We ran HSE on wurtzite CdS in P6₃mc and found that its theoretical direct gap Eg,dir is 2.275 eV. When it is measured, the band gap is 2.42 eV (bulk).